- Pd6Au5Ag (space group P2/m), (001) surface, 13.7 Å film: PBEsol computed band gap 0.0 eV
- ordered Ba0.5Sr0.5Fe2Se4 (space group P4/m): SevenNet-0 (machine-learned potential) (remark: not the ground state; doubtful: the cell and its end members may not have kept one structure) energy of mixing from BaFe2Se4 and SrFe2Se4 in the I4/m structure -0.807 meV/atom
- (010) LaN2 surface (space group C2/c), 4.1-Å-thick slab: r2SCAN+SOC (remark: doubtful: it includes the strain energy of another functional's geometry) surface energy 1.2 J/m2
- Nb3V2Tl (space group Cmmm): rSCAN density of states within about 0.4 eV of the Fermi level 0.903 states/eV per atom
- YScO4 (space group Cm): PBEsol shear modulus (Hill average) 73.27 GPa, Young's modulus (Hill average) 192.3 GPa, Poisson's ratio (Hill average) 0.312
- Y2Ni2Se (space group R-3m): BEEF-vdW computed band gap 0.0 eV
- Nb5AlSn2 (space group C2/c), Zr substituting for Nb (15-fold site), 1 in 20: r2SCAN+SOC (remark: doubtful: the cells may differ in a second way, such as a distortion that only some of them made, so their differences needn't come from the stated change) density of states within about 0.4 eV of the Fermi level 0.583 states/eV per atom
- ZrAuGe2 (space group C2/m), Ga-for-Au substitution (GaAu), substituted fraction x = 1/8: HSE06 density of states within about 0.4 eV of the Fermi level 0.323 states/eV per atom
- K5AuO2Te (space group P4/mmm), neutral vacant Te site (VTe), 36-site supercell: r2SCANh computed widest gap near the Fermi level 1.565 eV, computed gap between filled and empty levels 0.328 eV
- ScPdIn2 (space group Cmcm): MACE-MPA-0 (machine-learned potential) lowest optical phonon at the zone centre (negative if imaginary) 60.41 cm⁻¹
- AgPd5Al9 (space group R3): PET-MAD-S 1.6 (machine-learned potential) transverse speed of sound in a polycrystal 3.369 km/s, elastic Debye temperature 441.1 K
- ZrSe2Br2 (space group P-1), neutral interstitial Se (Se_i), 30-site supercell: rVV10 computed widest gap near the Fermi level 0.986 eV, computed gap between filled and empty levels 0.986 eV
- (010) SrZrO3 surface (space group C2/c), 10.0-Å-thick slab: r2SCAN surface energy 1.2 J/m2
- Mg2Zn3Al2 (space group C2/m): PBEsol (remark: without LO-TO splitting) highest zone-center phonon 279 cm-1
- MnFe2CoNi2 (space group P4/mmm): PBEsol (remark: doubtful) magnetic moment 1.2 μB/atom
- Co6AlGe (space group P4/mmm), neutral Al-on-Ge antisite (AlGe), 32-site supercell: r2SCAN density of states within about 0.4 eV of the Fermi level 0.657 states/eV per atom, spin polarisation near the Fermi level -53.37 %, net spin moment of the cell 37.81 μB, largest spin moment on one atom 2.148 μB